Simulation summary

ThBi (P4/nmm) / optB86b-vdW / theoretical energy gap 0.00 eV
BaTh2N3F (Pnma) / r2SCAN+rVV10 / theoretical energy gap 1.94 eV
Na2LiSbTe3 (P213) / DFT-HSE06 / theoretical energy gap 2.03 eV
Ba23Sr6CuO30 (P1) / DFT-r2SCAN / theoretical energy gap 0.93 eV